Zn<sub>2</sub>Hg<sub>2</sub>Se<sub>2</sub>TeS (R3m, no. 160) | DFT (PBE) (remark: doubtful) | elastic stiffness c13 30.25 GPa | elastic stiffness c33 86.46 GPa | elastic stiffness c44 16.25 GPa
Sn<sub>2</sub>CuCo (P-3m1, no. 164) | DFT (PBEsol) | elastic stiffness c13 81.44 GPa | elastic stiffness c33 192.3 GPa | elastic stiffness c44 69.97 GPa | Hill-averaged Poisson ratio 0.318 | aggregate compressional wave velocity V<sub>P</sub> 4.543 km/s | S-wave velocity of the polycrystalline material 2.349 km/s
ordered GaTe<sub>0.5</sub>Se<sub>0.5</sub> (P3m1, no. 156) | PBE+D3(BJ) | elastic stiffness c13 12.19 GPa | elastic stiffness c33 34.21 GPa | elastic stiffness c44 10.82 GPa | Hill-averaged Poisson ratio 0.241
ordered Ta<sub>0.5</sub>Nb<sub>0.5</sub>C (P4/mmm, no. 123) | DFT (PBEsol) | elastic stiffness c13 106.7 GPa | elastic stiffness c33 810.5 GPa | elastic stiffness c44 192.6 GPa
Al<sub>2</sub>InSc<sub>2</sub>N<sub>5</sub> (R3m, no. 160) | DFT-LDA | elastic stiffness c13 103.7 GPa | elastic stiffness c33 488.2 GPa | elastic stiffness c44 129.1 GPa | Hill-averaged Poisson ratio 0.241
BiSbSTe2 (R3m) | PBE+D3(BJ) | elastic stiffness c13 27.37 GPa | elastic stiffness c33 48.47 GPa | elastic stiffness c44 33.69 GPa
ordered Ta<sub>0.5</sub>Nb<sub>0.5</sub>N (P-6m2, no. 187) | DFT (PBEsol) | elastic stiffness c13 185.2 GPa | elastic stiffness c33 673.4 GPa | elastic stiffness c44 220.4 GPa | Hill-averaged Poisson ratio 0.238 | aggregate compressional wave velocity V<sub>P</sub> 7.361 km/s | S-wave velocity of the polycrystalline material 4.313 km/s
ordered Hf<sub>0.5</sub>Zr<sub>0.5</sub>N (P-6m2, no. 187) | DFT-LDA | elastic stiffness c13 148.0 GPa | elastic stiffness c33 586.4 GPa | elastic stiffness c44 143.0 GPa